DFT results

LaMoO3 (001) surface in Pnma, No. 62 / r²SCAN+U / surface formation energy 1.51 J/m^2
HfIrZn (010) surface in Cmcm, No. 63 / r²SCAN / surface formation energy 1.81 J/m^2
AlHf3N4 (110) surface in Pm-3m, No. 221 / r²SCAN / surface formation energy 1.07 J/m^2
Hf4GaSi (201) surface in P4/mcc, No. 124 / r²SCAN / surface formation energy 2.30 J/m^2
MgRhSb in F-43m, (100) surface / r²SCAN / surface formation energy 1.21 J/m^2
Zr8C3O2 (01-12) surface in R-3m, No. 166 / r²SCAN / surface formation energy 1.67 J/m^2
CaNi2Ge2 (102) surface in I4/mmm, No. 139, spin-restricted / r²SCAN+rVV10 / surface formation energy 1.40 J/m^2
Hf5VSi4 (101) surface in P4/m, No. 83 / r²SCAN / surface formation energy 2.41 J/m^2
KNaLaTaO5 (001) surface in P4/nmm, No. 129 / r²SCAN / surface formation energy 0.63 J/m^2
Y4PdCd (331) surface in F-43m, No. 216 / r²SCAN / surface formation energy 1.18 J/m^2
Mg2Ge3O8 (100) surface in P4_332, No. 212 / r²SCAN / surface formation energy 1.20 J/m^2
YAgTe2 (102) surface in P-42_1m, No. 113 / r²SCAN+rVV10 / surface formation energy 0.58 J/m^2
olivine magnesium orthogermanate (201) surface / r²SCAN+rVV10 / surface formation energy 1.60 J/m^2
LiMnTiO4 (001) surface in C2/c, No. 15 / r²SCAN (remark: may be polar) / surface formation energy 0.92 J/m^2
Cu3Ga3Te4Se2 (11-1) surface in C2, No. 5 / r²SCAN+rVV10 / surface formation energy 0.50 J/m^2
Ga2SiS in I-42d, (211) surface / r²SCAN+rVV10 / surface formation energy 0.92 J/m^2